Relaxed structures from a DFT study of these cases:
- an O vacancy with added 2 H near the interface of SiO2 on the polar faces of GaN
- an O vacancy near the interface of SiO2 on the polar faces of GaN

They can include metastable forms and reference structures, such as a clean host or a free molecule. Learned potentials proposed many of the starting structures, and made any amorphous part.

A periodic cell (Ga79H8N75O72Si33), relaxed in r2SCAN:
267
Lattice="11.4786 0 0 -0.4415 11.4701 0 0.483 -0.349 25.1699" pbc="T T T"
N 2.309 8.85 0.434
N 8.465 7.201 0.507
N 4.601 11.116 0.61
N 9.387 4.182 0.7
N 6.256 4.879 0.746
N 3.227 5.732 0.718
N 0.123 6.481 0.719
N 5.416 8.01 0.69
N 1.895 0.463 0.844
N 10.715 9.565 0.827
N 7.727 10.356 0.849
N 10.32 1.188 0.908
N 7.205 1.923 0.901
N 1.014 3.468 0.851
N 4.117 2.721 0.967
Ga 4.077 9.348 1.219
Ga 8.021 5.431 1.269
Ga 1.886 7.064 1.265
Ga 10.258 7.737 1.256
Ga 7.205 8.548 1.327
Ga 1.035 10.091 1.318
Ga 6.765 0.113 1.397
Ga 3.723 0.882 1.355
Ga 8.984 2.431 1.441
Ga 2.768 3.994 1.438
Ga 11.127 4.739 1.367
Ga 5.004 6.2 1.371
Ga 0.569 1.702 1.503
Ga 5.888 3.184 1.527
Ga 9.46 10.89 1.5
N 1.902 7.044 3.247
N 10.255 7.775 3.247
N 4.095 9.314 3.219
N 3.681 0.885 3.333
N 11.15 4.718 3.326
N 8.067 5.487 3.259
N 4.993 6.25 3.311
N 7.197 8.532 3.283
N 1.024 10.069 3.283
N 6.76 0.117 3.357
N 0.586 1.673 3.423
N 8.96 2.431 3.393
N 5.878 3.183 3.44
N 2.771 3.972 3.37
N 9.423 10.843 3.423
Ga 3.22 5.767 3.943
Ga 0.124 6.519 3.903
Ga 8.513 7.252 3.937
Ga 5.417 8.044 3.918
Ga 2.351 8.813 3.929
Ga 1.914 0.374 3.972
Ga 10.294 1.165 4.036
Ga 7.204 1.897 4.022
Ga 4.092 2.674 4
Ga 1.004 3.467 4.004
Ga 9.38 4.229 3.975
Ga 6.323 4.991 3.982
Ga 10.745 9.539 3.956
Ga 7.645 10.31 3.982
Ga 4.548 11.075 3.959
N 1.895 0.374 5.927
N 4.092 2.683 5.947
N 1.003 3.448 5.936
N 9.376 4.219 5.929
N 6.314 4.99 5.928
N 3.235 5.757 5.887
N 0.131 6.515 5.875
N 8.513 7.258 5.902
N 5.429 8.038 5.89
N 2.352 8.821 5.891
N 10.748 9.553 5.916
N 7.649 10.311 5.944
N 4.55 11.079 5.921
N 10.294 1.149 5.983
N 7.197 1.907 5.962
Ga 2.764 3.984 6.545
Ga 11.153 4.723 6.53
Ga 1.912 7.029 6.501
Ga 10.275 7.781 6.537
Ga 6.758 0.119 6.564
Ga 3.655 0.885 6.553
Ga 0.593 1.66 6.593
Ga 8.963 2.426 6.584
Ga 5.871 3.204 6.56
Ga 8.063 5.489 6.599
Ga 4.991 6.258 6.566
Ga 7.192 8.525 6.562
Ga 4.116 9.299 6.567
Ga 1.021 10.073 6.582
Ga 9.425 10.82 6.58
N 1.935 7.033 8.429
N 6.762 0.123 8.518
N 3.646 0.891 8.497
N 8.964 2.406 8.53
N 5.868 3.207 8.507
N 2.744 3.998 8.475
N 11.145 4.71 8.466
N 5.001 6.248 8.528
N 10.264 7.787 8.494
N 7.198 8.52 8.525
N 4.13 9.296 8.54
N 0.603 1.655 8.551
N 8.047 5.478 8.566
N 1.018 10.08 8.562
N 9.438 10.81 8.555
Ga 0.165 6.509 8.998
Ga 7.181 1.924 9.147
Ga 4.065 2.713 9.058
Ga 2.339 8.781 9.143
Ga 7.645 10.306 9.131
Ga 4.54 11.117 9.112
Ga 10.314 1.152 9.162
Ga 0.999 3.465 9.168
Ga 9.393 4.197 9.152
Ga 6.274 4.963 9.247
Ga 3.224 5.757 9.166
Ga 8.519 7.255 9.2
Ga 5.455 8.001 9.198
Ga 10.758 9.521 9.208
Ga 1.915 0.394 9.252
N 4.011 2.75 10.941
N 0.222 6.534 10.86
N 10.324 1.119 11.122
N 7.153 1.925 11.091
N 0.947 3.485 11.119
N 9.385 4.168 11.094
N 3.238 5.77 11.086
N 2.373 8.793 11.097
N 7.67 10.305 11.079
N 4.531 11.136 11.086
N 8.515 7.235 11.176
N 5.467 8.018 11.216
N 1.95 0.404 11.252
N 6.228 4.935 11.263
N 10.777 9.48 11.306
Ga 4.133 9.33 11.48
Ga 11.138 4.839 11.592
Ga 9.429 10.808 11.559
Ga 6.774 0.138 11.689
Ga 3.747 1.035 11.72
Ga 8.947 2.386 11.736
Ga 5.738 3.095 11.735
Ga 10.348 7.57 11.702
Ga 2.733 4.005 11.766
Ga 8.033 5.41 11.783
Ga 1.896 6.99 11.777
Ga 0.581 1.709 11.91
Ga 7.242 8.548 11.867
Ga 1.118 10.056 11.901
Ga 4.91 6.241 11.965
O 10.635 6.046 13.056
O 4.903 2.04 13.209
H 2.742 3.932 13.29
H 1.659 6.912 13.279
H 0.562 1.715 13.449
O 6.136 11.188 13.406
O 8.795 2.053 13.487
O 8.199 5.271 13.576
O 7.348 8.817 13.67
O 1.412 9.819 13.672
O 4.759 6.332 13.793
Si 9.618 5.578 14.253
Si 7.055 10.258 14.347
O 8.531 11.037 14.486
Si 8.993 1.202 14.826
Si 4.955 2.43 14.812
O 3.102 8.06 14.836
O 6.063 3.638 14.881
Si 2.367 9.498 14.921
O 3.567 10.604 14.925
O 10.187 4.279 14.992
Si 3.861 6.655 15.101
O 3.51 2.925 15.334
O 2.742 5.469 15.307
O 9.597 6.844 15.264
O 10.387 1.693 15.54
O 5.401 1.185 15.732
H 7.873 1.383 15.73
O 0.968 3.392 15.73
O 6.131 10.236 15.699
Si 2.457 3.998 15.934
Si 10.865 3.189 15.975
O 7.265 5.965 15.974
Si 4.745 11.058 15.951
Si 6.737 4.415 16.139
O 1.56 9.569 16.306
Si 8.472 6.991 16.404
O 4.686 6.816 16.532
O 8.193 8.578 16.633
O 7.931 3.515 16.727
O 10.525 9.88 16.848
O 5.573 4.497 17.269
O 10.35 3.411 17.522
O 2.603 4.13 17.517
Si 0.513 9.587 17.507
Si 9.046 9.679 17.478
O 4.234 10.775 17.46
O 8.164 11.028 17.646
Si 5.211 5.978 17.844
O 9.044 6.484 17.832
Si 8.81 3.303 18.078
O 0.523 8.152 18.282
O 0.934 10.776 18.542
O 6.549 6.468 18.673
O 8.503 1.885 18.775
Si 2.725 4.869 18.927
O 4.023 5.847 18.925
Si 4.88 -0.197 18.99
Si 8.016 0.358 18.95
O 9.375 9.227 19.005
O 6.429 0.243 19.097
Si 8.085 6.025 19.06
O 8.344 4.423 19.163
O 1.428 5.789 19.235
O 4.006 1.148 19.251
Si 0.973 7.302 19.592
O 2.926 3.653 19.952
O 4.028 10.037 19.986
Si 1.215 -0.137 20.064
O 2.25 8.054 20.235
O 1.666 1.404 20.269
Si 3.15 2.092 20.268
O 8.172 11.147 20.302
O 8.551 6.716 20.434
Si 9.434 10.144 20.351
O 10.713 11.118 20.484
O 11.2 7.171 20.634
Si 2.876 9.374 20.934
O 1.701 10.478 21.069
Si 9.742 7.41 21.286
O 9.461 8.999 21.479
O 3.991 2.176 21.644
O 5.358 0.02 22.334
O 3.257 8.916 22.454
Si 4.847 1.465 22.796
O 9.647 6.764 22.796
O 5.732 8.953 23.413
O 4.927 4.457 23.508
O 11.061 4.599 23.536
O 1.134 7.641 23.504
O 6.063 2.226 23.564
O 9.792 2.224 23.614
O 8.372 4.411 23.632
O 2.333 5.031 23.562
O 1.127 1.18 23.726
O 6.976 6.554 23.653
O 7.799 -0.253 23.802
O 4.281 6.9 23.801
O 8.32 8.629 23.838
Si 2.305 8.693 23.771
O 9.922 10.643 23.83
Ga 5.611 10.693 23.786
O 3.705 1.038 23.939
Ga 0.772 5.894 23.927
Si 8.531 7.042 23.935
O 1.662 10.194 23.868
Si 9.8 3.764 24.044
Ga 6.613 3.992 23.965
Ga 10.864 0.886 24.105
Si 3.783 5.371 24.091
Si 5.74 7.55 24.089
Si 8.454 10.163 24.247
Si 2.323 0.274 24.252
H 7.659 1.539 25.044
H 1.506 3.066 24.997
H 11.141 9.338 24.981
H 4.677 2.394 25.121

A periodic cell (Ga79H8N75O72Si33, charge +2), relaxed in r2SCAN:
267
Lattice="11.4786 0 0 -0.4415 11.4701 0 0.483 -0.349 25.1699" pbc="T T T"
N 2.312 8.881 0.446
N 8.47 7.231 0.519
N 4.612 11.15 0.61
N 9.395 4.213 0.719
N 3.236 5.767 0.73
N 0.129 6.51 0.735
N 5.423 8.048 0.696
N 6.262 4.915 0.756
N 10.723 9.598 0.842
N 1.905 0.494 0.866
N 10.331 1.218 0.923
N 7.216 1.959 0.908
N 1.025 3.501 0.867
N 7.739 10.387 0.854
N 4.13 2.757 0.978
Ga 4.087 9.386 1.212
Ga 3.739 0.917 1.347
Ga 8.028 5.463 1.27
Ga 1.893 7.097 1.263
Ga 10.265 7.768 1.252
Ga 7.213 8.582 1.325
Ga 1.044 10.123 1.323
Ga 6.776 0.147 1.383
Ga 8.995 2.462 1.445
Ga 2.781 4.03 1.44
Ga 11.135 4.77 1.371
Ga 5.014 6.238 1.371
Ga 0.579 1.736 1.508
Ga 5.901 3.221 1.53
Ga 9.468 10.922 1.504
N 4.116 9.359 3.227
N 3.705 0.929 3.344
N 11.166 4.76 3.341
N 8.083 5.532 3.274
N 5.013 6.296 3.321
N 1.919 7.088 3.254
N 10.27 7.815 3.256
N 7.214 8.577 3.291
N 1.043 10.109 3.295
N 6.78 0.162 3.358
N 0.606 1.715 3.439
N 8.978 2.473 3.409
N 2.791 4.015 3.383
N 9.439 10.884 3.439
N 5.899 3.228 3.452
Ga 3.24 5.816 3.933
Ga 0.143 6.564 3.892
Ga 8.528 7.299 3.934
Ga 5.438 8.091 3.914
Ga 2.375 8.855 3.921
Ga 10.764 9.578 3.944
Ga 1.939 0.415 3.959
Ga 10.313 1.208 4.031
Ga 7.22 1.938 4.018
Ga 4.115 2.718 3.994
Ga 1.024 3.513 3.997
Ga 9.394 4.274 3.97
Ga 6.339 5.035 3.981
Ga 7.657 10.356 3.975
Ga 4.575 11.119 3.956
N 1.934 0.421 5.933
N 1.031 3.504 5.947
N 9.396 4.274 5.944
N 6.335 5.042 5.945
N 3.261 5.816 5.888
N 0.157 6.568 5.881
N 8.534 7.318 5.917
N 5.46 8.097 5.902
N 2.388 8.869 5.898
N 10.778 9.598 5.915
N 4.594 11.134 5.939
N 10.324 1.2 6.002
N 7.219 1.961 5.972
N 4.125 2.737 5.958
N 7.667 10.371 5.953
Ga 3.7 0.936 6.531
Ga 2.801 4.045 6.516
Ga 11.174 4.783 6.509
Ga 1.938 7.082 6.493
Ga 10.301 7.829 6.523
Ga 9.447 10.856 6.546
Ga 6.796 0.184 6.588
Ga 0.635 1.71 6.553
Ga 8.978 2.48 6.565
Ga 5.903 3.256 6.564
Ga 8.083 5.551 6.589
Ga 5.015 6.321 6.552
Ga 7.217 8.592 6.564
Ga 4.149 9.356 6.563
Ga 1.053 10.114 6.551
N 1.96 7.091 8.437
N 3.707 0.949 8.495
N 8.992 2.454 8.535
N 5.906 3.267 8.54
N 2.788 4.072 8.462
N 11.164 4.775 8.467
N 5.024 6.33 8.53
N 10.296 7.842 8.5
N 9.474 10.845 8.528
N 6.824 0.22 8.577
N 0.666 1.709 8.56
N 8.072 5.549 8.583
N 7.233 8.61 8.554
N 4.17 9.369 8.555
N 1.06 10.119 8.552
Ga 10.34 1.179 9.024
Ga 4.092 2.776 9.039
Ga 0.193 6.573 8.995
Ga 1.044 3.557 9.073
Ga 9.41 4.239 9.123
Ga 2.387 8.832 9.137
Ga 4.605 11.184 9.121
Ga 1.996 0.406 9.156
Ga 7.232 2.021 9.224
Ga 6.286 5.043 9.216
Ga 3.256 5.83 9.158
Ga 8.548 7.337 9.172
Ga 5.492 8.076 9.198
Ga 10.794 9.578 9.182
Ga 7.7 10.393 9.172
N 3.963 2.807 10.928
N 0.245 6.575 10.878
N 10.52 1.045 10.995
N 0.974 3.567 11.092
N 9.372 4.262 11.053
N 3.261 5.837 11.088
N 2.43 8.843 11.102
N 7.755 10.445 11.143
N 4.611 11.218 11.099
N 7.137 2.104 11.24
N 8.544 7.371 11.214
N 5.513 8.108 11.234
N 2.038 0.413 11.291
N 6.223 5.044 11.259
N 10.844 9.51 11.257
H 9.835 1.687 11.36
Ga 0.741 1.751 11.393
Ga 4.18 9.418 11.475
Ga 11.131 4.884 11.556
Ga 5.634 3.222 11.71
Ga 8.025 5.597 11.663
Ga 10.394 7.65 11.66
Ga 9.536 10.812 11.698
Ga 6.839 0.257 11.774
Ga 3.824 1.082 11.754
Ga 2.757 4.096 11.776
Ga 1.927 7.047 11.794
Ga 7.256 8.694 11.899
Ga 1.153 10.044 11.912
Ga 4.914 6.352 11.979
Ga 8.47 3.075 12.287
O 10.634 5.897 13.075
O 4.833 2.005 13.186
H 2.709 3.962 13.294
H 1.67 6.938 13.291
O 9.019 1.741 13.352
O 8.275 4.774 13.383
H 10.049 11.262 13.419
O 6.137 11.241 13.467
O 7.391 8.915 13.705
O 1.3 9.717 13.679
O 4.76 6.382 13.803
Si 9.619 5.342 14.211
Si 9.655 0.725 14.402
Si 6.91 10.26 14.477
Si 4.906 2.335 14.803
O 6.046 3.512 14.839
O 3.072 8.04 14.929
O 3.385 10.623 14.935
O 10.118 4.029 14.96
Si 2.256 9.441 14.951
O 8.248 11.088 15.009
Si 3.864 6.637 15.138
O 9.447 6.647 15.129
O 3.474 2.858 15.309
O 2.764 5.423 15.296
O 10.644 1.481 15.407
O 5.368 1.098 15.717
O 0.97 3.38 15.687
O 5.875 10.068 15.706
Si 2.469 3.962 15.936
O 7.264 5.726 15.914
Si 10.911 3.02 15.951
Si 4.569 11.001 15.989
Si 6.709 4.204 16.158
O 1.407 9.514 16.3
Si 8.414 6.814 16.366
O 4.714 6.707 16.553
O 8.127 8.397 16.591
O 7.869 3.213 16.683
O 10.388 9.812 16.858
O 5.546 4.341 17.27
O 10.313 3.133 17.453
O 2.608 4.05 17.512
Si 8.911 9.532 17.482
Si 0.388 9.558 17.529
O 4.055 10.767 17.49
O 7.948 10.818 17.677
O 9.058 6.312 17.758
Si 5.213 5.834 17.858
Si 8.771 3.066 18.04
O 0.445 8.145 18.331
O 0.81 10.784 18.515
O 6.586 6.304 18.634
O 8.49 1.682 18.789
Si 2.683 4.801 18.929
O 4.033 5.712 18.944
Si 4.743 -0.207 19.022
Si 7.883 0.195 18.983
Si 8.124 5.856 19.02
O 9.265 9.075 18.996
O 6.294 0.22 19.105
O 8.355 4.246 19.072
O 1.4 5.761 19.13
O 3.88 1.141 19.272
Si 0.951 7.247 19.59
O 2.751 3.596 19.976
O 3.909 10.032 20.012
Si 1.083 -0.211 20.071
O 2.256 7.947 20.23
Si 3.029 2.049 20.324
Si 9.325 10.013 20.338
O 8.014 10.952 20.324
O 1.569 1.307 20.363
O 8.608 6.529 20.393
O 10.562 11.047 20.427
O 11.213 7.068 20.661
Si 2.783 9.307 20.937
O 1.519 10.313 21.036
Si 9.739 7.291 21.279
O 9.42 8.871 21.457
O 3.918 2.176 21.666
O 5.348 0.053 22.325
O 3.212 8.909 22.456
Si 4.829 1.491 22.799
O 9.625 6.713 22.808
O 5.73 8.982 23.409
O 4.926 4.487 23.516
O 1.096 7.676 23.543
O 9.784 2.239 23.642
O 6.051 2.256 23.554
O 11.075 4.602 23.556
O 2.334 5.067 23.574
O 8.372 4.426 23.655
O 6.973 6.579 23.665
O 7.808 -0.231 23.808
O 1.137 1.217 23.751
O 4.281 6.933 23.814
O 8.34 8.647 23.843
Si 2.281 8.717 23.788
Ga 5.619 10.726 23.766
O 9.935 10.665 23.831
Ga 0.768 5.916 23.936
Si 8.529 7.058 23.945
O 1.663 10.228 23.883
O 3.719 1.055 23.969
Ga 6.611 4.017 23.964
Ga 10.872 0.908 24.11
Si 9.802 3.782 24.059
Si 3.786 5.404 24.097
Si 5.74 7.583 24.09
Si 8.466 10.184 24.247
Si 2.328 0.305 24.272
H 1.515 3.099 25.012
H 11.149 9.372 24.994
H 7.678 1.581 25.05
H 4.693 2.432 25.132

A periodic cell (Ga79H8N75O72Si33), relaxed in r2SCAN:
267
Lattice="11.4786 0 0 -0.4415 11.4701 0 0.483 -0.349 25.1699" pbc="T T T"
N 2.312 8.867 0.428
N 8.469 7.221 0.513
N 4.608 11.135 0.599
N 9.394 4.2 0.694
N 6.263 4.899 0.738
N 3.235 5.752 0.712
N 0.128 6.497 0.716
N 5.423 8.033 0.683
N 1.902 0.481 0.841
N 1.023 3.487 0.844
N 10.722 9.584 0.822
N 7.734 10.376 0.841
N 10.328 1.205 0.901
N 7.213 1.943 0.891
N 4.127 2.741 0.959
Ga 4.084 9.369 1.214
Ga 3.732 0.903 1.349
Ga 8.028 5.448 1.269
Ga 1.893 7.081 1.261
Ga 10.267 7.756 1.255
Ga 7.21 8.57 1.328
Ga 1.041 10.109 1.317
Ga 6.772 0.134 1.389
Ga 8.992 2.449 1.437
Ga 2.777 4.013 1.433
Ga 11.135 4.756 1.364
Ga 5.013 6.221 1.366
Ga 0.577 1.723 1.498
Ga 5.897 3.204 1.522
Ga 9.468 10.908 1.496
N 1.915 7.067 3.24
N 10.268 7.797 3.242
N 4.108 9.337 3.212
N 6.772 0.141 3.348
N 3.696 0.908 3.324
N 11.163 4.741 3.319
N 8.08 5.511 3.255
N 5.007 6.274 3.305
N 7.209 8.557 3.279
N 1.037 10.09 3.277
N 0.6 1.696 3.414
N 8.973 2.454 3.385
N 5.893 3.207 3.433
N 2.785 3.996 3.363
N 9.436 10.865 3.417
Ga 3.234 5.792 3.938
Ga 0.138 6.542 3.898
Ga 8.526 7.277 3.934
Ga 5.43 8.069 3.916
Ga 2.365 8.836 3.926
Ga 1.929 0.398 3.965
Ga 10.309 1.189 4.03
Ga 7.217 1.92 4.016
Ga 4.106 2.696 3.995
Ga 1.018 3.49 3.997
Ga 9.394 4.253 3.97
Ga 6.336 5.014 3.978
Ga 10.759 9.561 3.952
Ga 7.657 10.335 3.978
Ga 4.561 11.098 3.957
N 1.916 0.402 5.914
N 4.112 2.707 5.939
N 1.023 3.477 5.925
N 9.395 4.25 5.923
N 6.332 5.017 5.925
N 3.253 5.787 5.879
N 0.15 6.543 5.867
N 8.531 7.286 5.897
N 5.449 8.067 5.886
N 2.373 8.848 5.886
N 10.767 9.578 5.907
N 7.664 10.34 5.936
N 4.568 11.106 5.918
N 10.314 1.179 5.972
N 7.214 1.933 5.954
Ga 2.784 4.012 6.535
Ga 11.176 4.752 6.525
Ga 1.929 7.056 6.498
Ga 10.295 7.806 6.534
Ga 6.776 0.148 6.563
Ga 3.671 0.911 6.553
Ga 0.617 1.688 6.586
Ga 8.981 2.456 6.573
Ga 5.89 3.23 6.555
Ga 8.082 5.519 6.594
Ga 5.01 6.287 6.56
Ga 7.212 8.555 6.558
Ga 4.135 9.327 6.567
Ga 1.042 10.104 6.576
Ga 9.444 10.848 6.566
N 1.953 7.062 8.426
N 6.785 0.157 8.52
N 3.668 0.918 8.495
N 0.636 1.688 8.532
N 8.983 2.446 8.515
N 5.894 3.236 8.505
N 2.776 4.031 8.459
N 11.172 4.743 8.458
N 5.027 6.284 8.52
N 10.287 7.812 8.492
N 7.224 8.555 8.524
N 4.155 9.327 8.543
N 1.045 10.114 8.546
N 9.462 10.84 8.528
N 8.068 5.515 8.566
Ga 4.085 2.741 9.047
Ga 0.189 6.535 9.007
Ga 10.349 1.188 9.138
Ga 7.207 1.957 9.14
Ga 9.425 4.235 9.129
Ga 2.356 8.813 9.137
Ga 7.679 10.344 9.128
Ga 4.561 11.151 9.117
Ga 1.033 3.49 9.175
Ga 6.293 4.995 9.238
Ga 3.248 5.788 9.155
Ga 8.54 7.292 9.195
Ga 5.484 8.033 9.196
Ga 10.786 9.559 9.18
Ga 1.93 0.429 9.28
N 4.039 2.774 10.927
N 0.237 6.571 10.88
N 10.319 1.165 11.057
N 7.183 1.963 11.115
N 1.007 3.55 11.097
N 9.412 4.207 11.08
N 3.278 5.817 11.069
N 2.396 8.812 11.091
N 7.707 10.34 11.075
N 4.571 11.162 11.099
N 8.539 7.272 11.199
N 5.507 8.056 11.223
N 10.809 9.52 11.248
N 1.984 0.415 11.262
N 6.25 4.968 11.259
Ga 4.151 9.354 11.45
Ga 9.486 10.868 11.534
Ga 8.999 2.407 11.601
Ga 11.193 4.847 11.599
Ga 10.376 7.64 11.645
Ga 6.803 0.154 11.679
Ga 3.747 1.062 11.722
Ga 5.744 3.127 11.717
Ga 2.765 4.045 11.746
Ga 8.057 5.441 11.757
Ga 1.929 7.016 11.778
Ga 7.274 8.61 11.879
Ga 1.142 10.093 11.885
Ga 4.933 6.282 11.959
Ga 0.618 1.813 12.228
O 10.711 5.932 13.11
O 4.889 2.028 13.192
H 2.873 4.037 13.269
H 1.733 6.906 13.286
O 6.727 -0.1 13.443
H 10.487 -0.018 13.387
O 8.939 2.002 13.584
O 8.224 5.201 13.55
O 7.42 8.962 13.678
O 1.337 9.713 13.658
O 4.791 6.408 13.795
H 9.044 2.854 14.076
Si 9.645 5.481 14.24
Si 9.752 0.774 14.438
Si 6.986 10.326 14.434
Si 4.923 2.399 14.789
O 6.044 3.597 14.877
O 10.028 4.045 14.934
O 3.124 8.089 14.934
Si 2.291 9.48 14.924
O 3.417 10.667 14.932
O 8.323 11.126 15.017
Si 3.905 6.681 15.12
O 3.478 2.902 15.311
O 2.796 5.484 15.324
O 9.661 6.683 15.323
O 10.578 1.566 15.562
O 5.38 1.164 15.723
O 0.941 3.521 15.716
O 5.93 10.143 15.656
Si 2.478 4.017 15.922
Si 10.893 3.129 15.976
O 7.349 5.794 16.023
Si 4.618 11.056 15.956
Si 6.738 4.279 16.175
O 1.451 9.555 16.293
Si 8.518 6.866 16.444
O 4.759 6.769 16.544
O 8.184 8.45 16.623
O 7.867 3.248 16.706
O 10.43 9.887 16.869
O 5.587 4.416 17.306
O 10.311 3.305 17.49
O 2.63 4.079 17.508
Si 0.431 9.593 17.514
Si 8.954 9.601 17.489
O 4.141 10.793 17.475
O 7.987 10.883 17.697
Si 5.234 5.912 17.86
O 9.089 6.409 17.885
Si 8.772 3.15 18.062
O 0.461 8.168 18.305
O 0.864 10.797 18.527
O 6.573 6.394 18.691
O 8.533 1.751 18.811
Si 2.708 4.842 18.912
O 4.031 5.79 18.927
Si 4.795 -0.184 19.005
Si 7.929 0.261 19
O 9.311 9.144 19.008
O 6.339 0.266 19.141
O 8.305 4.308 19.101
O 1.414 5.786 19.146
Si 8.1 5.924 19.079
O 3.913 1.157 19.252
Si 0.952 7.278 19.574
O 2.82 3.639 19.965
O 3.951 10.046 19.992
Si 1.135 -0.166 20.068
O 2.24 8.006 20.22
O 1.6 1.365 20.324
Si 3.072 2.083 20.295
O 8.072 11.023 20.341
Si 9.372 10.066 20.353
O 8.574 6.574 20.471
O 10.622 11.085 20.452
O 11.204 7.099 20.638
Si 2.817 9.345 20.929
O 1.595 10.399 21.05
Si 9.749 7.331 21.298
O 9.452 8.917 21.469
O 3.954 2.181 21.643
O 5.349 0.037 22.324
O 3.232 8.91 22.442
Si 4.838 1.481 22.787
O 9.661 6.743 22.827
O 5.733 8.969 23.397
O 6.06 2.246 23.539
O 4.93 4.476 23.499
O 11.076 4.596 23.53
O 1.118 7.66 23.51
O 9.795 2.234 23.609
O 8.376 4.414 23.623
O 2.339 5.057 23.553
O 1.133 1.194 23.718
O 6.983 6.571 23.652
O 7.802 -0.241 23.79
O 4.289 6.919 23.795
O 8.331 8.643 23.831
Si 2.296 8.705 23.774
Ga 5.613 10.711 23.774
O 9.925 10.658 23.811
O 3.709 1.057 23.94
Ga 0.771 5.906 23.927
Si 8.536 7.057 23.948
O 1.671 10.213 23.861
Si 9.806 3.773 24.04
Ga 6.616 4.008 23.959
Ga 10.87 0.898 24.1
Si 3.789 5.391 24.086
Si 5.746 7.571 24.083
Si 8.46 10.179 24.24
Si 2.327 0.292 24.253
H 7.671 1.559 25.035
H 1.514 3.087 24.99
H 11.148 9.354 24.975
H 4.686 2.415 25.114
